Crystal & Theory & Remark & Result \\
\hline
Cu self-adatom on Cu(111) with 25 at.% Bi in the outermost layer & DFT-PBEsol & not checked against measurements; the added element's arrangement is assumed & lowest hopping diffusion barrier 0.440 eV; E_exch, barrier for swapping with a top-layer atom 0.769 eV \\
adsorbed Mo monomer on compressively strained W(110) (1.5%, biaxial) & r2SCAN+rVV10 & not checked against measurements & lowest hopping diffusion barrier 0.801 eV \\
indium adatom on ruthenium (0001) & r2SCAN+rVV10 & this method missed its lab check on barriers; the program warned about an electronic state & lowest hopping diffusion barrier 0.084 eV \\